First-principles data

compound  symmetry  system  functional  result
MnFePdNi5  Immm  +2.4% biaxial strain in the (010) plane  PBEsol  calculated band gap 0.00 eV
Cd3S2Se  P2/m, no. 10  -2.4% biaxial strain in the (001) plane  PBEsol  volume 20.1 Å³/atom